First-principles data

| Crystal | Symmetry | System | Functional | Remark | Result |
|---|---|---|---|---|---|
| the aqueous equilibrium [Mn(C2H8N2)(H2O)4]²⁺ + C2H8N2 ⇌ [Mn(C2H8N2)2(H2O)2]²⁺ + 2 H2O | - | ligand, in any protonation state: ethylenediamine | PBE0-D3(BJ)/SMD//B3LYP-D4 with no outer waters | the same calculation in ωB97M-V/SMD missed its lab check; the method's mean absolute error on like measurements is 10.0 log units | log₁₀ K_bind (25 °C) 8.2 |
| a-SiO2 (4.1 OH/nm²) | - | band of the antisymmetric deformation of CH3 bonded to C (mixed with the scissor of CH2 bonded to C and N; 3 modes per cell) at the reacting site after the step (O)2Hf(NEtMe)2* + H2O → (O)2Hf(NEtMe)(OH)* + HNEtMe (earlier: Hf(NEtMe)4 binds at O-H and loses NEtMe as HNEtMe, then the grafted group loses NEtMe as HNEtMe to another O-H), 1.5 nm² cell | r2SCAN+rVV10 | such values missed their lab check in r2SCAN+rVV10; one small patch, and a learned potential made the glass; the product may have lower forms | ω_harm (intensity-weighted mean) 1483 1/cm; harmonic wavenumber ν̃ of the deuterated analogue (D instead of H) 1066 1/cm |
| a-InGaO (In:Ga = 1:5) | - | Ga atom (with a share of the trapped electrons; neighbours O at 1.92, 1.92 and 1.97 Å; nearest metal Ga at 2.50 Å; 1.87 Å from the defect) at an O vacancy (charge 0; the missing O was bonded to 4 Ga; nearest metals Ga at 1.9 Å, Ga at 1.9 Å, Ga at 2.4 Å, Ga at 2.8 Å and Ga at 3.1 Å) | HSE06 ΔSCF on r2SCAN geometries | not checked against measurements; a learned potential made the glass; includes a lasting rearrangement of the glass | XPS chemical shift ΔEb of the Ga 2p level relative to its mean in the defect-free film -0.66 eV |
| monoclinic HfO2(-111) fluorinated to 18.3 F atoms/nm² | - | C atom (bonded to 3 H and C; one of 2 alike) of intact adsorbed iPrOH, coverage 0.76 per nm² | PBEsol ΔSCF on r2SCAN+rVV10 geometries | not checked against measurements; the surface is metastable, as it has a lower form; a bond of the surface opens | carbon 1s binding-energy shift relative to gas-phase (CH3)2CHOH C bonded to 3 H and C, averaged over 2 such atoms 0.32 eV |
| α-Al2O3 | - | Si on the Al site paired with Zn on the Al site (Si_Al–Zn_Al), charge -1, spin 1/2, about C1 symmetry | DD-PBE0 on HSE06 geometries | this charge is never the stable one | integrated spin density summed over all Al sites 0.03 electrons; integrated spin density summed over all O sites 0.45 electrons; integrated spin density summed over all Si sites 0.52 electrons; integrated spin density summed over all Zn sites 0.00 electrons |
| one He atom on free-standing monolayer 1H-MoS2 with O in place of one S of the upper face | - | at the transition state for passing through | r2SCAN+rVV10 | - | calculated zone-center energy gap in a periodic sheet of 81 atoms 0.79 eV |
| reaction C2* → 2 C* on Si-terminated HfSi(210) (axes b < c < a) | - | - | harmonic transition-state theory on r2SCAN+rVV10//rev-vdW-DF2 | the same calculation in rev-vdW-DF2 missed its lab check on barriers; the surface itself rearranges; the saddle has no imaginary mode on a rigid slab | common logarithm of the rate constant of the back reaction in s⁻¹ per site, at 300 °C and unit coverages 6.1 |
| GaSb | F-43m | recoiling Sb atom, bonded to 4 Ga, 144-atom cell at 0 K, kicked along [0.32 -0.48 1], 26° from pointing at a bonded neighbour, on a line that passes 1.2 Å from the Ga atom 2.4 Å ahead, one trajectory after a recoil of 11.9 eV | PBEsol on r2SCAN geometries | not checked against measurements | trajectory maximum of E_pot − E_pot(perfect crystal) 8.07 eV |
| hydroxylated β-Ga2O3(010) with 5.8 terminal and 5.8 bridging OH/nm² | - | reaction O-H* + O-Ga(OH)2* → (O)2Ga(OH)* + H2O (condensation; following O-H* + GaMe3 → O-GaMe2* + CH4 and then O-GaMe2* + H2O → O-GaMe(OH)* + CH4 and then O-GaMe(OH)* + H2O → O-Ga(OH)2* + CH4; the grafted Ga is bonded to one O and one OH of the surface), 1.37 nm² cell | HSE06-D3(BJ)//r2SCAN+rVV10 | not checked against measurements; may be largely strain | reaction energy to the separated products 1.66 eV; surface reaction energy excluding product desorption 0.44 eV; desorption energy of the gaseous product 1.22 eV |
| elementary step SiHCl3* → SiHCl2* + Cl* on NiSi(111) (Ni/Si termination, CO precoverage 8.6 nm⁻²) | - | 1.16 nm² cell | rev-vdW-DF2 | the barrier may be too high, as the path starts above the reactants' lowest state; the surface itself rearranges; the layer rearranges into a higher form than its reference, and a lower one may exist; further bonds break past the saddle | stretched Cl-Si bond length in the TS geometry (bond breaking) 2.83 Å; transition-state imaginary-mode wavenumber with immobile slab atoms, sign dropped 78 1/cm; net adsorbate charge at the transition state from Bader analysis -0.52 e; ZPE difference between transition state and initial state -0.11 eV |
| Ta | Im-3m | substitutional Fe on the Ta site at the 1/2⟨111⟩ screw dislocation, Burgers vector 1/2⟨111⟩, line along ⟨111⟩, one defect per 8.5 Å of line | GGA-PBEsol | the same calculation in r2SCAN missed its lab check; only the best place tried, as it's hardly bound or is repelled | dislocation binding energy Eb (Eb > 0 means attraction) 0.01 eV |
| amorphous Ga-Zn oxide (Ga:Zn = 1:1) | - | O atom (bonded to 2 Ga and 1 Zn at 1.84 to 1.94 Å), defect-free, quenched sample 8 | HSE06 on r2SCAN geometries | such values missed their lab check; a learned potential made the glass | oxygen-17 quadrupolar coupling C_Q 5.66 MHz |
| polar orthorhombic (Pca21) ZrO2 with S on 1.56% of the anion sites | - | stress-free, Zr32O63S cell, uniform polarization reversal with the polar and spacer layers swapping roles | HSE06 on r2SCAN+rVV10 geometries | the band's highest image may be no saddle | calculated bandgap energy (at the transition state) 4.86 eV |
| CH3CH2CH2 on the Si-terminated (110) surface of Mo5Si3 | - | - | rev-vdW-DF2 | - | net atoms-in-molecules (AIM) charge of the adsorbate -0.39 e; work function change upon adsorption at one adsorbate per 1.01 nm² -0.34 eV; harmonic ν_max of the adsorbate 3005 1/cm |
| ordered Ga0.75Al0.25P | P-43m | F on the P site (F_P), an ordered alloy | DD-RSH-CAM | a charge may not be stable | q_min (lowest stable charge state) -2 e |
| Ga on Si's site near the interface of Si3N4 on the polar faces of Al0.25Ga0.75N | - | 0.8 Å into the amorphous Si3N4 from interface 2, the N face, (000-1), of Al0.25Ga0.75N against Si3N4, at a site bonded to 4 N | TASK | one site in one model; one charge is only metastable; the glass itself may hold the carrier; the same calculation in HSE06 missed its lab check | ε(0/-1) − E_VBM, Al0.25Ga0.75N 0.57 eV |
| free-standing (100) slab of polar orthorhombic (Pca21) Hf0.5Zr0.5O2 with 6 cation layers | - | polar axis c, Hf and Zr in alternate planes, 1×2 cell, bare, doped with 1 Mg for Hf and 1 O vacancy per 51 Å² cell, dopants in the second cation layer at the face with the lower vacuum level before doping | r2SCAN+rVV10 | not checked against measurements; the k-mesh can miss a band edge | ionization energy of the face with the higher pre-doping vacuum level 7.59 eV; ionization potential, face with the lower vacuum level before doping 7.65 eV; electron affinity at the face with the higher pre-doping vacuum level 3.43 eV; electron affinity at the face with the lower pre-doping vacuum level 3.50 eV; calculated bandgap energy (counting any surface states) 4.16 eV |
| Σ5 (310)[001] symmetric tilt grain boundary in CsCl-type NiAl | - | pulled along its normal at 0 K with the lateral lattice held, 112-site bicrystal 5.7 Å across at its narrowest with boundaries 13 Å apart, 450 eV cutoff | r²SCAN | not checked against measurements; usually a few % past an instability | peak normal stress σ_max in an ab initio tensile test 21.2 GPa |
| pristine (111) facet of Rh | - | ordered monolayer of C6H6O (R-OH → RO* + ½ H2, R = phenyl), 4.02 molecules per nm², 2 per cell | r2SCAN+rVV10 on rev-vdW-DF2 geometries | not checked against measurements | work function of the unfunctionalized surface 5.24 eV |
| TaN | Fm-3m | unsupported (111) film with a thickness of 2.92 nm, made, 23 atomic layers, both faces Ta-terminated | PBEsol on rescaled r2SCAN geometries | not checked against measurements | energy ΔE above the bulk crystal at T = 0 K with Ta metal as the reservoir for atoms in excess of stoichiometry 0.119 eV per atom; 0 K surface excess energy per nominal area with a metallic Ta reservoir for off-stoichiometric atoms 2.65 J/m² |
| GaSb (F-43m) at a substitutional Si doping level of 5.5×10²⁰ cm⁻³ (Ga-site dopant fraction x = 3.12%) | - | periodic array of neutral dopants, at the undoped r2SCAN+rVV10 lattice, no spin-orbit coupling | LAK on r2SCAN geometries | not checked against measurements | Fermi energy measured from the bottom of the conduction band for rigid filling of the undoped host bands with as many electrons 0.464 eV; Fermi-level DOS of the undoped crystal in the rigid-band approximation (RBA) at the same electron density n 3.2e+21 per eV per cm³ |
| surface reaction CH3CCH_ads → CH3CC_ads + H_ads on RuAl(110), Al/Ru termination | - | - | harmonic transition-state theory on rev-vdW-DF2 | this method missed its lab check on barriers | base-10 logarithm of the forward reaction rate constant in s⁻¹ at 200 °C 4.6; base-10 logarithm of the forward reaction rate constant in s⁻¹ at 300 °C 6.4; base-10 logarithm of the forward reaction rate constant in s⁻¹ at 400 °C 7.6; common logarithm of the rate constant of the back reaction in s⁻¹ per site, at 300 °C and unit coverages 7.4; log10 of the reactive sticking coefficient at 300 °C 0.0 |
| Ni3Si | Pm-3m | Re on Si's site, rich limits set by the pure elements or spontaneous vacancies, ignoring other compounds | RPBE on r2SCAN geometries | not checked against measurements | dissolution energy of Re from bulk Re (Ni-rich) 0.50 eV; dissolution energy of Re from bulk Re (Si-rich) 2.20 eV |
| gaseous VHEt2 | - | name: diethylhydridovanadium | ωB97M-V//ωB97X-D3(BJ) | not checked against measurements; a ground state's spin is unsure | adiabatic ionization energy (AIE) including structural rearrangement of the cation 6.58 eV |
| a-InGaO (In:Ga = 1:1) | - | O atom (neighbours Ga at 1.93 Å (which has 4 O), In at 2.12 Å (4 O), In at 2.18 Å (5 O), In at 2.42 Å (6 O); 2.65 Å from the defect) at an O vacancy with one H 4.3 Å away (charge -1; as H on metal; the missing O was bonded to 1 In and 2 Ga; the metals nearest to the vacant site are Ga at 1.6 Å, Ga at 1.7 Å, In at 1.8 Å, Ga at 2.7 Å and Ga at 4.2 Å) | HSE06 ΔSCF on r2SCAN geometries | not checked against measurements; a learned potential made the glass; metals trap two of the electrons, and in HSE06 such forms are almost never as stable as charge +1; without the cell's charged background, about 0.2 eV higher per unit of positive charge | XPS chemical shift ΔEb of the O 1s level relative to its mean in the defect-free film 0.42 eV |
| ordered Hf0.5Zr0.5O2 | Pc | Al on the Zr site paired with C on the O site (Al_Zr–C_O), polar orthorhombic phase, Hf and Zr in alternate (001) planes, charge 0, spin 1/2, on the O site with 1 Hf and 2 Zr at a mean 2.11 Å, about C1 symmetry, nucleus: O with 2 Hf at 2.03 to 2.14 Å and 1 Zr at 2.09 Å, 2.73 Å from the atom with the most spin | PBEsol on HSE06 geometries | - | isotropic hyperfine parameter a for ¹⁷O -9.11 MHz; A_dip(¹⁷O) (A∥ = A_iso + 2A_dip) -4.47 MHz; ¹⁷O quadrupole coupling constant 1.18 MHz; spin-up minus spin-down electron count in the atom's Voronoi cell 0.031 electrons |
| rutile TiO2 | - | Tc on the Ti site (Tc_Ti), charge +1, spin 1, about C2 symmetry | r2SCAN on HSE06 geometries | - | integrated spin density summed over all O sites 0.36 electrons; integrated spin density summed over all Tc sites 1.49 electrons; integrated spin density summed over all Ti sites 0.15 electrons |
| reaction AlH(CH3)2* → AlH(CH3)* + CH3* on Al-terminated γ-TiAl(110) precovered with 8.8 Cl per nm² | - | 1.37 nm² cell | r2SCAN+rVV10//rev-vdW-DF2 | the same calculation in rev-vdW-DF2 missed its lab check on clean surfaces' barriers; the layer has a lower arrangement that the search missed; the surface itself rearranges; counts from the reactant's rearranged layer; the top may be too high, as its layer is in a higher form than the reactant's; the search may have missed a lower arrangement of the layer; may include a further rebuilding of the surface; the layer is metastable; the slab's lower magnetic state isn't used | transition-state energy relative to the gas-phase reactant -1.24 eV |
| Si2N2O glass | - | reaction Si-O + H2S → Si-SH + H-O of one molecule with one Si-O bond, at one 1.64 Å bond picked as typical, with the attacked Si bonded to 1 O and 3 N, and the leaving O to 2 Si at an angle of 114° to the bond | PBE0-D3(BJ) on r2SCAN+rVV10 geometries | barely checked against measurements; a learned potential made the glass; probably about 0.2 eV too low, to judge by coupled cluster on molecules; the highest of 2 saddles; the attacked bond doesn't fully break | transition state energy ETS (referenced to the free gas and pristine glass) 3.25 eV |
| amorphous In-Ga oxide (In:Ga = 1:2) | - | In atom (with a share of the trapped electrons; neighbours O at 2.08, 2.30, 2.33, 2.39 and 2.41 Å; nearest metal In at 2.92 Å; 2.48 Å from the defect) at interstitial H (charge -1; as a hydroxyl; nearest metals In at 2.5 Å, In at 2.5 Å, In at 2.5 Å, Ga at 2.9 Å and Ga at 3.1 Å) | LAK ΔSCF on r2SCAN geometries | not checked against measurements; a learned potential made the glass; metals trap two of the electrons, and in HSE06 such forms are almost never as stable as charge +1; includes a lasting rearrangement of the glass; without the cell's charged background, about 0.2 eV higher per unit of positive charge | XPS chemical shift ΔEb of the In 3d level relative to its mean in the defect-free film -0.56 eV |
| amorphous multicomponent oxide with In, Ga and Zn cations in a mole ratio of 1:4:1 | - | O atom (bonded to 1 In and 2 Ga; 3.31 Å from the defect) at an O vacancy holding one H (charge +1; as H on metal; the missing O was bonded to 3 Ga; nearest metals Ga at 1.8 Å, Ga at 2.0 Å, Ga at 2.5 Å, Ga at 3.4 Å and In at 3.6 Å) | LAK on r2SCAN geometries | such values missed their lab check; a learned potential made the glass | oxygen-17 quadrupolar coupling C_Q 5.30 MHz |
| a shorted capacitor of polar (Pca21) Hf0.5Zr0.5O2 (001) between Ti-ended TiN(111) electrodes | - | 8 cation planes thick, ordered alloy, rock-salt TiN strained to fit the film, abrupt single-domain model, polarization counted from cubic fluorite, with Pt in place of the metal of the electrode's first plane at its top interface, polarized toward the top interface | PBEsol on r2SCAN+rVV10 geometries | the same calculation in HSE06 missed its lab check; an electrode reconstructed | electron Schottky barrier height with polarization pointing away from the interface 0.93 eV; Φn (P pointing toward the interface) 2.50 eV; hole Schottky barrier height with polarization pointing away from the interface 3.15 eV; p-type SBH (polarization into the interface) 1.58 eV |